Simulation summary

Crystal & Space group & Theory & Result \\
\hline
CsRb3P2F10 & Pmm2 & r2SCAN meta-GGA & formation energy per atom -2.7 eV per atom \\
MgGe2ZnO4 & Pmm2, #25 & r2SCAN+D3(BJ) & electron effective mass 0.64 m0 \\